Experimentally, ScAu (Pm-3m) has a band gap of 0 eV (CsCl type, a metal, no gap).
Q: What does r²SCAN give for CsCl-type ScAu?
A: The theoretical band gap is 0.0 eV.

Task: estimate the r²SCAN result for ScRhH<sub>3</sub> (No. 63).
Answer: phonon-limited resistivity at 300 K along the best direction in r2SCAN 2.87 μΩ cm

Q: What does HSE give for ScInS<sub>3</sub> (No. 161) (temperature: 300)?
A: The lattice thermal conductivity in its best direction at 300 K by the Boltzmann equation in HSE06 is 3.47 W/(m K), the mean lattice thermal conductivity with one isotope of each element at 300 K by the Boltzmann equation in HSE06 is 2.95 W/(m K), the share of the heat-carrying phonons' scattering that is by four-phonon collisions at 300 K by the Boltzmann equation in HSE06 is 8.2 %, the free path beyond which half of the heat is carried at 300 K by the Boltzmann equation in HSE06 is 31.4 nm, the lattice thermal conductivity along a at 300 K by the Boltzmann equation in HSE06 is 2.69 W/(m K) and the lattice thermal conductivity along b at 300 K by the Boltzmann equation in HSE06 is 2.69 W/(m K).

Task: estimate the r2SCAN+U result for LiMnVF<sub>6</sub> (No. 150).
Answer: lowest optical vibration at Γ 92 cm⁻¹

Q: What does HSE give for BeZnSi<sub>2</sub>P<sub>4</sub> (No. 82)?
A: The theoretical least direct gap is 1.95 eV.

Q: What does r²SCAN give for the (001) facet of Li<sub>2</sub>In<sub>5</sub> (No. 127)?
A: The work function is 3.4 eV.

Task: estimate the r2SCAN, for the best-conducting or the mean polarisation result for Ti4Mn3Rh (Pmmm) (remark: above a zero of ε1 at 0.88 eV that is too damped to count).
Answer: energy of the lowest plasmon for the best-conducting or the mean polarisation 10.09 eV

Task: estimate the HSE06, on the structure from r2SCAN, of the electrons alone, at long wavelengths result for Mg2Ti3O8 (P63mc).
Answer: birefringence in HSE06 0.386 and refractive index in HSE06 2.048

Task: estimate the r²SCAN result for Cu<sub>2</sub>SnTeSe<sub>2</sub> (No. 44).
Answer: net moment 0.0 μB per atom

Task: estimate the r2SCAN+rVV10 result for BaSCl (No. 71).
Answer: bulk modulus 31 GPa

Q: What does r2SCAN+DMFT at 600 K with a fixed double counting, paramagnetic, with an assumed rate for phonons give for YTi<sub>2</sub>Fe<sub>9</sub> (No. 127) (double counting: fixed, bands: r2scan, kelvin: 600)?
A: The resistivity at 600 K by DMFT is 103 μΩ cm and the paramagnet's Seebeck coefficient at 600 K by DMFT is 0.0 μV/K.

In the lab, ZrO2 (baddeleyite, P21/c) shows a formation enthalpy of -1097.5 kJ/mol (298.15 K).
Task: estimate the HSE result for anatase-type zirconium oxide (No. 141).
Answer: energy of formation -3.6 eV per atom

Q: What does r2SCAN, from the optical spectrum give for Ca<sub>3</sub>Zn (No. 63)?
A: The plasma energy of the free electrons is 3.31 eV.

Q: What does r²SCAN give for Sc2SbP (P63/mmc)?
A: The density is 4.58 g/cm³, the energy above competing phases is 23 meV/atom, the cohesive energy is 4.88 eV/atom and the states at Fermi level is 0.23 per eV per atom.

Task: estimate the r2SCAN+rVV10 result for Ti<sub>3</sub>Mo<sub>13</sub> (No. 12).
Answer: net moment 0.0 μB per atom

Q: What does r2SCAN+U give for SrNi<sub>2</sub>(AsO<sub>4</sub>)<sub>2</sub> (No. 148)?
A: The largest atomic moment is 1.71 μB, the magnetisation is 0.00 T and the lead of parallel spins over the best other order is -4 meV per magnetic atom.

Q: What does r²SCAN give for the (021) facet of ε-Ag<sub>3</sub>Sn (No. 59)?
A: The surface energy is 0.7 J/m².

Task: estimate the HSEsol result for SrCaGe (No. 62).
Answer: net moment 0.0 μB per atom

Task: estimate the r²SCAN result for CaTi2SnO6 (Pmc21) (temperature: 300).
Answer: lattice thermal conductivity in its best direction at 300 K by the Boltzmann equation in r2SCAN 3.16 W/(m K), mean lattice thermal conductivity with one isotope of each element at 300 K by the Boltzmann equation in r2SCAN 2.67 W/(m K), share of the heat-carrying phonons' scattering that is by four-phonon collisions at 300 K by the Boltzmann equation in r2SCAN 12.7 %, free path beyond which half of the heat is carried at 300 K by the Boltzmann equation in r2SCAN 10.9 nm, lattice thermal conductivity along a at 300 K by the Boltzmann equation in r2SCAN 3.16 W/(m K) and lattice thermal conductivity along b at 300 K by the Boltzmann equation in r2SCAN 2.42 W/(m K)

Q: What does HSE give for HgGeTeO6 (P312) (temperature: 300)?
A: The lattice thermal conductivity in its best direction at 300 K by the Boltzmann equation in HSE06 is 7.13 W/(m K), the mean lattice thermal conductivity with one isotope of each element at 300 K by the Boltzmann equation in HSE06 is 5.76 W/(m K), the share of the heat-carrying phonons' scattering that is by four-phonon collisions at 300 K by the Boltzmann equation in HSE06 is 9.7 %, the free path beyond which half of the heat is carried at 300 K by the Boltzmann equation in HSE06 is 10.4 nm, the lattice thermal conductivity along a at 300 K by the Boltzmann equation in HSE06 is 7.13 W/(m K) and the lattice thermal conductivity along b at 300 K by the Boltzmann equation in HSE06 is 7.13 W/(m K).

Task: estimate the r2SCAN's bands fitted to HSE06's (with spin-orbit coupling) result for KSnSb (No. 186) (temperature: 600, bands: hse06, doping: 19).
Answer: band gap of the bands used, in HSE06 with spin-orbit coupling, negative for an overlap 0.65 eV

Task: estimate the r²SCAN result for Tb<sub>3</sub>CuGa<sub>3</sub> (No. 12).
Answer: shear modulus 46 GPa and Young's modulus 115 GPa

Q: What does Boltzmann equation in r2SCAN, with Ga's mass set to 209 give for ordered Ga<sub>0.5</sub>Al<sub>0.5</sub>N (No. 156) (temperature: 300, mass of: Ga, mass: 209.0)?
A: The share of the lattice thermal conductivity that is tunnelling between modes at 300 K by the Boltzmann equation in r2SCAN, with one element's mass changed is 0.00 %, the share of the heat-carrying phonons' scattering that is by four-phonon collisions at 300 K by the Boltzmann equation in r2SCAN, with one element's mass changed is 3.0 %, the free path beyond which half of the heat is carried at 300 K by the Boltzmann equation in r2SCAN, with one element's mass changed is 398.8 nm, the lattice thermal conductivity along a at 300 K by the Boltzmann equation in r2SCAN, with one element's mass changed is 152.15 W/(m K), the lattice thermal conductivity along b at 300 K by the Boltzmann equation in r2SCAN, with one element's mass changed is 152.15 W/(m K) and the lattice thermal conductivity along c at 300 K by the Boltzmann equation in r2SCAN, with one element's mass changed is 88.74 W/(m K).

Task: estimate the rev-vdW-DF2 result for Sc<sub>2</sub>InN (No. 194).
Answer: density 5.34 g/cm³, energy above competing phases 29 meV/atom and states at Fermi level 0.59 per eV per atom